Simulation summary

compound & symmetry & system & theory & remark & result \\
\hline
(110) InGa₂As₃ surface & C222₁, no. 20 & 5.5 Å film & HISS & - & computed band gap 1.69 eV \\
PdN₂O₆ & - & neutral missing N atom (v_N) in a sheet, 36-atom cell & SCAN & doubtful & ionization potential 7.38 eV \\
Ca₈Mg₃Zn₃ & Amm2, no. 38 & - & GAM & - & density of states within about 0.4 eV of the Fermi level 0.762 states/eV per atom \\
Zn₄Hf₃SnO₁₂ & P1̄, no. 2 & - & PBEsol & doubtful & hole mass (harmonic mean over directions) 1.027 m_e \\